the vapor-phase reaction of the acetylacetonate complex Rh(acac) with H2 yielding RhH2(acac) (acac: acetylacetonate) was studied in ωB97X-D3(BJ) (remark: a ground state's spin is unsure), where its transition-state entropy at 298 K and 1 bar (relative to the separated reactants, triplet path, step 2 of 2) equals -100.6 J/(mol K) and its zero-point contribution to the transition-state enthalpy (relative to the separated reactants, triplet path, step 2 of 2) equals 5.9 kJ/mol.
Within HSE06-D3(BJ)//r²SCAN+rVV10 with a CCSD(T) cluster correction, the reaction Cl(g) + H* → HCl(g) (abstraction by a radical) at a surface Si atom that is rebonded to a step on hydrogen-covered silicon (001)-2×1 surface containing rebonded SB steps (4.73 nm² cell) (remark: not checked against measurements; the path is probably at a poor site) is found to have a reaction energy (from the separated reactants to the separated products) of -0.96 eV, a reaction energy (from the separated reactants to the adsorbed products, before desorption) of -1.09 eV and a desorption energy of the gaseous product of 0.14 eV.
Within DFT-r2SCAN, the Σ83 (735)[11-2] symmetric tilt grain boundary in bcc Mo (remark: this method missed its lab check) is found to have a grain boundary energy of 2.1 J/m² and an excess volume per area of 0.24 Å.
Within r²SCAN on r²SCAN+rVV10 geometries, a surface Si atom (bonded to 3 Co and 2 Si, and to Cl of the adsorbate; level with the adsorbate-free surface's top heavy atom) beside reacted GeCl4 (split into Cl3Ge (on Co and Si) and Cl (on Co and Si)) on pristine CoSi2(111) terminated by a complete Si–Co–Si triple layer (coverage 0.91 per nm²) (remark: other products may be lower) is found to have a Bader charge of Si (ground state) of 0.90 e and a Bader charge of Si (with the core hole, counting its charge) of -0.04 e.
Interstitial Ti (Ti_i) diffusion in hafnon (hafnium orthosilicate) (path: the lowest for long-range travel along one line, charge +2) was studied in DFT-r2SCAN (remark: the supercell may bias an open shell's anisotropy; not checked against measurements), where its migration barrier at a hydrostatic volume change of -1.5% equals 0.294 eV, its migration barrier at a hydrostatic volume change of +1.5% equals 0.262 eV, its migration barrier at -2% biaxial strain in the (001) plane equals 0.431 eV, its migration barrier at +2% biaxial strain in the (001) plane equals 0.133 eV, its migration barrier at -1% strain under uniaxial stress along [100] in the most favourable orientation equals 0.374 eV and its migration barrier at +1% strain under uniaxial stress along [100] in the most favourable orientation equals 0.294 eV.
the gas-phase reaction SiCl3CH2CHCH2 → CH2CHCH2 + SiCl3 was studied in ωB97M-V//PBE0-D3(BJ) (remark: not checked against measurements), where its reaction enthalpy at 298 K equals 328.2 kJ/mol.
an N dangling bond (backed by two Si) near the interface of nitrided SiO2 on Si0.75Ge0.25(110) strained to Si (0.3 Å into the amorphous SiO2 from interface 2, total charge 0, reaction: N-H → bare N + H in a nearby bond) was studied in DFT-r2SCAN (remark: one path at one site in one model; the bonds that change differ from those named; only H's modes are counted; not checked against measurements), where its zero-point correction to the forward barrier (with hydrogen) equals -0.170 eV, its zero-point correction to the forward barrier (with deuterium) equals -0.120 eV, its zero-point correction to the reverse barrier (with hydrogen) equals -0.082 eV, its zero-point correction to the reverse barrier (with deuterium) equals -0.058 eV, its zero-point correction to the reaction energy (with hydrogen) equals -0.088 eV and its zero-point correction to the reaction energy (with deuterium) equals -0.062 eV.
A Zn atom (bonded to 4 O; 3.05 Å from the defect) at interstitial H (charge -1; as H on metal; nearest metals Zn at 1.7 Å, In at 2.0 Å, Ga at 2.5 Å, Zn at 3.0 Å and In at 3.1 Å) in amorphous In-Ga-Zn-O (In:Ga:Zn = 4:2:3) was studied in LAK on r²SCAN geometries (remark: such values missed their lab check; a learned potential made the glass; usually not the lowest form at this charge; includes a lasting rearrangement of the glass), where its quadrupole coupling C_Q of ⁶⁷Zn equals -21.5 MHz.
Within r²SCAN molecular dynamics, the recoil ejection of O from the surface of bare α-Al2O3(0001) (kick 25° from the outward normal at a random open azimuth to the O atom, which has 3 O-Al bonds to the surface and lies 0.14 Å below the highest atom, 1.37 nm² cell at 0 K, one trajectory after a recoil of 14.09 eV) is found to have a magnetic moment within the O's atomic spheres (at 4.92 fs) of 0.00 μB, a magnetic moment within the O's atomic spheres (at 9.47 fs) of 0.00 μB, a magnetic moment within the O's atomic spheres (at 14.58 fs) of 0.00 μB, a magnetic moment within the O's atomic spheres (at 20.47 fs) of 0.60 μB, a magnetic moment within the O's atomic spheres (at 28.18 fs) of 1.01 μB and a magnetic moment within the O's atomic spheres (at 35.47 fs) of 1.07 μB.
the second transition state in the aqueous cleavage of the Si-C bond of Si(OSiH3)2(OH)-CH3 (a cluster model of a low-k organosilicate) by F⁻ (3 further explicit waters, etchant at 1 mol/L, associative path; at this point: Si-C breaks and H transfer) was studied in B3LYP-D4/C-PCM, where its Si-C distance (bond to the leaving group) equals 2.531 Å and its magnitude of the imaginary frequency equals 1043 cm-1.
The reaction Ru(tmm)(CO)3 → Ru(tmm)(CO)2* + CO (Ru(tmm)(CO)3 = tricarbonyl(trimethylenemethane)ruthenium) at a full inhibitor layer of 3-hexyne (bound by hexyne + H* → C6H11*; 2.5 per nm²) on a-HfO2 with an OH site density of 6.7 sites/nm² (1.19 nm² cell, gas at 10 Pa) was studied in transition-state theory on ωB97M-V//r²SCAN+rVV10 (remark: not checked against measurements; a higher saddle may lie on the way; from a constrained structure, not a true saddle; one patch of a glass that a learned potential made; the separated products may be too high; with estimated vibrations), where its log10 of the net rate per site in s⁻¹, ignoring competing reactions (150 °C) equals -35.9, its log10 of the net rate per site in s⁻¹, ignoring competing reactions (250 °C) equals -29.1 and its log10 of the net rate per site in s⁻¹, ignoring competing reactions (350 °C) equals -24.5.
Within rev-vdW-DF2, an ordered monolayer of the carboxylic acid C12H24O2 (R-COOH → RCOO* + ½ H2, R = undecyl) on adsorbate-free Cu(100) surface (3.94 molecules per nm², 1 per cell) (remark: not checked against measurements) is found to have a reaction energy per molecule (from the uncoated surface and the gas, negative if favourable) of -1.78 eV, a reaction energy per area (from the uncoated surface and the gas, negative if favourable) of -7.0 eV/nm² and a work function of the uncoated surface of 4.82 eV.
Within rev-vdW-DF2, Bi adatom on freestanding monolayer 1T-HfSe2 (remark: not checked against measurements) is found to have a binding energy of the free neutral atom to the sheet (positive if bound) of 0.80 eV.
the gas-phase dissociation SiMe(OMe)2⁺ → SiMe(OMe) + OCH3⁺ (rearranged) was studied in ωB97M-V//ωB97X-D3(BJ) (remark: not checked against measurements), where its dissociation energy at 0 K equals 4.51 eV.
Within transition-state theory on HSE06-D3(BJ)//r²SCAN+rVV10, the reaction [C4H10N]H* + HfCp(NMe2)3 → [C4H10N]Hf(C5H5)(NMe2)2* + HNMe2 (HfCp(NMe2)3 = (cyclopentadienyl)tris(dimethylamido)hafnium) at a full inhibitor layer of butylamine (bound by BuNH2 → C4H11N*; 1.7 per nm²) on NH2/NH-terminated amorphous Si3N4 (4.3 NH2/nm², 4.3 NH/nm²) (1.16 nm² cell, gas at 10 Pa) (remark: not checked against measurements; an unconfirmed saddle; its edge-sharing tetrahedra may be unusually reactive; one patch of a glass that a learned potential made; other bonds change too; the slab has a lower form; with estimated vibrations) is found to have a Arrhenius activation energy of the reaction from the adsorbed state (250 °C) of 0.95 eV, a log10 of the rate constant of the reaction from the adsorbed state in s⁻¹ (250 °C) of 2.7 and a log10 of the reaction probability per collision (250 °C) of -6.9.
Within r²SCAN+rVV10, a top Zn atom (originally bonded to 4 F and 1 O) carrying 1 H (the surface has 1 F fewer) on fluorinated wurtzite ZnO(10-10) with 11.9 F/nm² (1.34 nm² cell) (remark: a state may be metastable; the surface is metastable, as it has a lower form) is found to have a Bader charge of the Zn atom of 1.32 e, an outward displacement of the Zn atom of 0.09 Å, a length of the Zn atom's shortest bond to the surface of 1.93 Å and a number of the Zn atom's remaining bonds to the surface of 3.
Within ωB97M-V//ωB97X-D3(BJ), the gas-phase dissociation CuF(dmap) → CuF + dmap (dmap: 1-dimethylamino-2-propoxo) (remark: not checked against measurements) is found to have a bond dissociation energy at 0 K of 3.39 eV.
HfMoP (P-62m) (r2SCAN structure) was studied in r²SCAN + SOC, where its mean Fermi velocity equals 3.53 ×10⁵ m/s.
Within ωB97M-V/C-PCM//B3LYP-D4, the aqueous cleavage of the Si-O bond of C8H24O4Si4 (SMILES C[Si]1(C)O[Si](C)(C)O[Si:1](C)(C)[O:2][Si](C)(C)O1, between its mapped atoms) by acid hydrolysis with H3O⁺ (3 further explicit waters, etchant at 1 mol/L, associative path) (remark: this method missed its lab check; probably too high, as the hydronium must stay beside the bond) is found to have a Gibbs energy barrier at 25 °C (largest rise from the reactants or any minimum reached first) of 99.5 kJ/mol and a log10 of the Eyring rate per bond in s⁻¹ (25 °C, 1 mol/L of etchant) of -4.6.
the aqueous equilibrium [Hf(OH)4(H2O)2] + HSO4⁻ + H⁺ ⇌ [Hf(SO4)(OH)2(H2O)3] + H2O (ligand, in any protonation state: sulfate) was studied in r²SCAN-D4/SMD//B3LYP-D4 with no outer waters and a literature proton hydration energy (remark: not checked against measurements, and ωB97M-V/SMD's mean absolute error on binding constants is 8.1 log units), where its log10 of the equilibrium constant at 25 °C equals 10.7.
Ge on Al's site in wurtzite AlN (P63mc) (charge -1) was studied in DFT-r2SCAN, where its distance from Ge to N (the 3 nearest N) equals 2.03 Å, its stretching force constant between Ge and N (the 3 nearest N) equals 6.8 eV/Å², its distance from Ge to N (the 4th nearest N) equals 2.70 Å and its stretching force constant between Ge and N (the 4th nearest N) equals 0.9 eV/Å².
Within r²SCAN + Boltzmann transport with electron-phonon scattering, LuRu (Pm-3m) (remark: this method missed its lab check) is found to have a phonon-limited resistivity at 295 K of 6.95 μΩ cm and an electron mean free path at 295 K, as ρλ over the phonon-limited resistivity of 10.1 nm.
Within r²SCAN+rVV10, the reaction In* + HCOOH(g) → In(HCOO)* + H* (on O) at a top In atom (originally bonded to 5 O) on bare bixbyite In2O3(111) (1.78 nm² cell) (remark: not checked against measurements; a state may be metastable) is found to have a reaction energy of the ligand's uptake of -2.29 eV.
A Si atom (in C3H9O3Si; bonded to 3 O, and to O of the surface) of the adsorbed product of the step O-H* + SiPh(OMe)3 → O-Si(OMe)3* + C6H6 on α-cristobalite SiO2(101) with 4.9 single silanols per nm² (coverage 0.61 per nm²) was studied in r²SCAN+rVV10 (remark: the product may have lower forms), where its shortest bond length Si-O equals 1.61 Å, its longest bond length Si-O equals 1.63 Å, its bond length Si-O (to the surface) equals 1.61 Å and its height above the adsorbate-free surface's top heavy atom equals 1.1 Å.